A Ba-on-B substitution in zinc-blende boron phosphide was studied in DD-RSH-CAM (remark: this charge state isn't settled), where its distance from the Ba atom to its nearest neighbour, P (charge +2) equals 2.54 Å and its displacement of the Ba atom from the lattice site (charge +2) equals 0.57 Å.